First-principles data

Task: estimate the r2SCAN result for an O atom (bonded to 1 In, 2 Ga and 1 Zn at 1.87 to 2.30 Å) in non-crystalline In–Ga–Zn oxide with [In]:[Ga]:[Zn] = 2:2:1 (melt-quench model no. 3, without defects) (remark: such values missed their lab check; a learned potential made the glass).
Answer: ¹⁷O quadrupole coupling constant (C_Q) -2.63 MHz and electric-field-gradient (EFG) asymmetry η 0.57

Q: What does ωB97M-V//ωB97X-D3(BJ) give for the unimolecular decomposition CuCl(N2)⁻ → N2 + CuCl⁻ in vacuum (remark: not checked against measurements)?
A: The D(0 K) is 0.18 eV.